DFT results

Mg$_2$Hg (space group I4$_1$/amd)
functional: r²SCAN
total magnetic moment per atom: 0.00 Bohr magnetons per atom

NaCrTiS$_4$ (space group Pm)
functional: r2SCAN+rVV10
total magnetic moment per atom: 0.00 Bohr magnetons per atom